Simulation summary

With PBEsol, we obtain for the (110) surface of Ti3VFe4 in P4/mmm (4.1 Å film) a surface energy of 2.62 J/m².